Computed values

When a germanium-on-silicon substitution adjacent to a vacancy on the oxygen sublattice in alpha-quartz silica [P3221, No. 154] (charge +1, spin 1/2, about C1 symmetry, nucleus: O with 1 Si at 1.61 Å and 1 Ge at 1.75 Å, 1.75 Å from the atom with the most spin, the 3rd highest in isotropic coupling's size of 3 such) is calculated with r2SCAN on HSE06 geometries (remark: this charge is never the stable one), the quadrupole coupling eQVzz/h of ¹⁷O is -5.83 MHz and the net spin on the atom (in its Voronoi cell) is 0.125 electrons. We ran LAK on r2SCAN geometries on an O vacancy (charge +1; the missing O was bonded to 3 In; nearest metals In at 1.9 Å, In at 2.0 Å, In at 2.2 Å, Zn at 3.1 Å and In at 3.2 Å) in amorphous InGaZnO4 (remark: not checked against measurements; a learned potential made the glass; it may ionize in a larger cell; this form is never the stable one in HSE06) and found that its standard deviation of the whole ESR pattern from In, Ga and H hyperfine splittings is 305.1 mT, its standard deviation of the whole ESR pattern from In, Ga and H hyperfine splittings (without the nucleus that adds most) is 37.0 mT and its participation ratio of the spin (as a share of a cell of about 170 atoms) is 0.053.